Calculated properties

compound & system & theory & remark & solute segregation energy to the energetically preferred site from a substitutional site in bulk NiSi$_2$ (negative if bound) [eV] \\
\hline
Cu replacing Ni at the coincidence interface joining the Si-terminated (111) face of NiSi$_2$ to the Ti-terminated (111) face of TiN & solute coverage 1 atom per 0.88 nm², 7:12 coincidence cell, 10.9° rotation, TiN strained -2.8% and -2.8% & GGA-PBEsol & not checked against measurements; an idealized interface, with no sites tried inside the TiN & -0.65 \\